Calculations on MnNiGe (space group P63/mmc) with RPA@PBEsol (remark: doubtful: it includes the strain energy of another functional's geometry) yield a formation enthalpy of -0.23 eV per atom.

With r2SCAN, we obtain for monoclinic V-Mo compound VMo2 (space group P21/m, No. 11) a formation enthalpy of -0.09 eV per atom.

With r2SCAN, we obtain for monoclinic Y6CAs2S3 (space group C2/m, No. 12) a formation enthalpy of -1.91 eV per atom.

Calculations on monoclinic La-Co-Ni-Ga compound LaCoNiGa5 (space group C2/c, No. 15) with HSE06 (remark: doubtful: it includes the strain energy of another functional's geometry) yield a formation enthalpy of -0.48 eV per atom.

Calculations on cubic Hg-In compound HgIn7 (space group Fm-3m, No. 225) with SevenNet-l3i5 (machine-learned potential) yield a formation enthalpy of 0.01 eV per atom.

With r2SCAN, we obtain for Ta2Ir2Zn (space group P4/mbm) a formation enthalpy of -0.42 eV per atom.

Calculations on tetragonal Fe-Pt-Ag compound FePt6Ag (space group P4/mmm, No. 123) with rSCAN (remark: doubtful: it includes the strain energy of another functional's geometry) yield a formation enthalpy of -0.15 eV per atom.

With HSE06, we obtain for HfZrSi2C4 (space group P3m1) (remark: doubtful: it includes the strain energy of another functional's geometry) a formation enthalpy of -0.12 eV per atom.

Calculations on orthorhombic silver aluminum selenide (AgAlSe2) (space group Pna21, No. 33) with TM (remark: doubtful: it includes the strain energy of another functional's geometry) yield a formation enthalpy of -0.51 eV per atom.

With HSE06, we obtain for ScInGa2Se6 (space group Imm2) a formation enthalpy of -0.83 eV per atom.

Experiment gives HgS (cinnabar, P3121) a formation enthalpy of -13.9 kcal/mol, or -0.301 eV/atom (red form). Calculations on HgS (space group P3m1) with PET-OMat-S (machine-learned potential) yield a formation enthalpy of -0.12 eV per atom.

With PBEsol, we obtain for tetragonal Pb2Cu2ZnO2S2 (space group I4/mmm, No. 139) a formation enthalpy of -0.70 eV per atom.